Simulation summary

SrCaSn [Pnma], Sn vacancy
functional: HSE06
remark: further charges may be stable
(2+/+) CTL above the VBM: 0.48 eV
(2+/+) CTL below the CBM: 0.19 eV